At the HSE06 level, NiPt(001) surface [I4_1/amd, No. 141] (d_slab = 5.7 Å) (remark: doubtful) shows a work function of 5.02 eV.
According to PET-OMat-S (machine-learned potential), a neutral Pb vacancy (next to 3 S and 3 Te) in Pb3S2Te [P-1] (24-atom cell, from the pure elements) has a formation energy of 1.76 eV.
At the HSE06 level, Pb_Ba in baryte (barium sulphate) (sublattice concentration 1/8) shows a computed widest gap near the Fermi level of 6.650 eV and a computed gap between filled and empty levels of 6.650 eV.
At the MVS level, Sn5Te7 [P-3m1, No. 164] shows a density of states within about 0.4 eV of the Fermi level of 0.411 states/eV per atom.
According to HSE06, lanthanum titanium trioxide [C2/m, No. 12] (remark: doubtful) has a computed smallest direct gap of 0.493 eV. Experiment gives LaTiO3 (orthorhombic perovskite, Pbnm, Pnma) a band gap of 0.2 eV.
At the r2SCAN+rVV10 level, Bi_Mn in kieserite-type H2MnSeO5 (sublattice concentration 1/4) (remark: not the ground state) shows a net spin moment of the cell of 16 μB and a largest spin moment on one atom of 4.367 μB.
According to r2SCAN0, Mg2Zn8Se8TeS [C2, No. 5] (remark: doubtful: it includes the strain energy of another functional's geometry) has an energy of mixing from MgZn4Se4Te and MgZn4Se4S in the Imm2 structure of 0.818 meV/atom.
At the HSE06 level, the (100) surface of EuCuOSe [P4/nmm] (7.8 Å film) shows a density of states within about 0.2 eV of the Fermi level of 0.359 states/eV per atom, a spin polarisation near the Fermi level of 71.71 % and a largest spin moment on one atom of 6.109 μB.
At the mBEEF level, Sr_Ca in CaYS2 [P6_3/mmc, No. 194] (sublattice concentration 1/8) shows a density of states within about 0.4 eV of the Fermi level of 0.345 states/eV per atom.
According to HSE06+D3(BJ), Hf2Se3Te [Pm] has a computed widest gap near the Fermi level of 0.466 eV and a computed gap between filled and empty levels of 0.466 eV.
According to revTPSS, a neutral Si-on-Sn antisite (site 2 of 4) in Sn4SiGe5 [Cm] (30-atom cell) has a density of states within about 0.4 eV of the Fermi level of 0.093 states/eV per atom.
According to r²SCAN, neutral V_Sn in Sc6AlSn [P4/mmm, No. 123] (simulation box of 32 atoms) has a mean outward shift of the defect site's first shell of neighbours of 0.027 Å and a largest shift of a host atom of 0.047 Å.
According to RPA@r2SCAN, Ti3Fe5RuSi3 [Imm2, No. 44] has a formation energy of -0.62 eV/atom.
According to r2SCAN+SOC, Zr_Ti (6-fold site) in Ti10CuSb5 [C2, No. 5] (sublattice concentration 1/20) has a density of states within about 0.4 eV of the Fermi level of 0.852 states/eV per atom.
At the GGA-PBEsol level, RhPdAs [P-62m, No. 189] shows an elastic constant C33 of 235.6 GPa, an elastic constant C44 of 87.20 GPa, a Poisson's ratio (Hill average) of 0.365, a longitudinal speed of sound in a polycrystal of 5.135 km/s, a transverse speed of sound in a polycrystal of 2.364 km/s and an elastic Debye temperature of 324.9 K.
At the r²SCAN level, MgCd4O5 [I4/mmm, No. 139] shows a volume of 12.4 Å³/atom.
According to r²SCAN, Pb_Bi in a sheet of Bi2Sb2S3Te3 (sublattice concentration 1/4) (remark: doubtful) has a work function of 5.42 eV.
According to r2SCAN+rVV10, O_N in GaAlNP [P-4m2, No. 115] (sublattice concentration 1/8) has a density of states within about 0.4 eV of the Fermi level of 0.061 states/eV per atom.
At the LDA level, Tl2HgSiTe4(001) surface [I-42m, No. 121] (d_slab = 10.5 Å) shows a work function of 5.05 eV.
According to LDA, the (010) surface of Y3Sc7 [C2/m] (9.4 Å film) has a work function of 2.97 eV.
At the mBEEF level, HfNi2Cu3 [P6/mmm, No. 191] shows a density of states within about 0.4 eV of the Fermi level of 0.526 states/eV per atom.
At the GGA-PBEsol level, Mg4TeS3 [Cm, No. 8] shows a bulk modulus of 50 GPa.
According to HSE06, a (110) film of NbCu2 (about 10 Å thick ({100} on the underlying cubic axes), with Co for the outermost Cu) has a computed band gap of 0.00 eV.
At the r²SCAN level, the neutral vanadium self-interstitial in SrVZnF6 [P312, No. 149] (27-atom simulation cell, with respect to the elemental phases) shows a formation energy of 2.19 eV.